Simulation summary

HgZnS$_{2}$ [P3m1, trigonal], (11$\bar{2}$0) surface plane, 7.9 Å slab; PET-OMat-S (machine-learned potential); specific surface energy 0.2 J/m^2
NiAsP [Pca2$_{1}$, orthorhombic], (010) surface plane, 11.1 Å slab; GGA-PBEsol; specific surface energy 1.0 J/m^2
TiCoNi$_{2}$Al$_{2}$ [Amm2, orthorhombic], (010) surface plane, 6.1 Å slab; PET-OMat-S (machine-learned potential) (remark: doubtful: the cell's symmetry or starting geometry may have kept it from a lower structure); specific surface energy 1.7 J/m^2
zinc-blende cuprous chloride, (110) surface plane, 9.6 Å slab; LDA (remark: doubtful: it includes the strain energy of another functional's geometry); specific surface energy 0.2 J/m^2
Pb$_{3}$HgSeTe$_{3}$ [Amm2, orthorhombic], (010) surface plane, 18.2 Å slab; MACE-MPA-0 (machine-learned potential); specific surface energy 0.2 J/m^2
CuBiOTe [P4/nmm, tetragonal], (100) surface plane, 4.0 Å slab; GGA-PBE; specific surface energy 0.3 J/m^2
NbVO$_{5}$ [Pmn2$_{1}$, orthorhombic], (100) surface plane, 9.3 Å slab; r²SCAN (remark: doubtful: it includes the strain energy of another functional's geometry); specific surface energy 0.7 J/m^2
NbPSe [Immm, orthorhombic], (100) surface plane, 5.1 Å slab; GGA-PBE (remark: doubtful: it includes the strain energy of another functional's geometry); specific surface energy 1.2 J/m^2
face-centered cubic ruthenium metal, (111) surface plane, 8.7 Å slab; GGA-PBE (remark: doubtful: it includes the strain energy of another functional's geometry); specific surface energy 2.4 J/m^2
tungsten mononitride (WN) [P6$_{3}$mc, hexagonal], (10$\bar{1}$0) surface plane, 5.0 Å slab; LDA; specific surface energy 1.6 J/m^2
CoNi$_{2}$Si$_{6}$ [I4/mmm, tetragonal], (100) surface plane, 3.8 Å slab; GGA-PBE (remark: doubtful: it includes the strain energy of another functional's geometry); specific surface energy 1.5 J/m^2
aluminium phosphide (AlP) [R$\bar{3}$m, rhombohedral], (0001) surface plane, 19.7 Å slab; revTPSS; specific surface energy 1.6 J/m^2